Simulation summary

Calculations on Ge3SeTe2 (space group Immm, no. 71) with AM05 yield a bulk modulus B of 51 GPa.
Experimentally, Mn2O3 (ζ, perovskite, P-1) has a band gap of 0.45 eV (direct). With PBEsol+SOC, we obtain for manganese(III) oxide (space group R-3, no. 148) a computed band-gap energy of 0.00 eV.
Calculations on ScInGaNiO6 (space group R3, no. 146) with r2SCAN+rVV10 yield an E_f of -2.17 eV per atom.
With HSE06, we obtain for TiRhAgAl (space group I-4m2, no. 119) (remark: without LO-TO splitting) a highest Γ-point phonon frequency of 317 cm-1.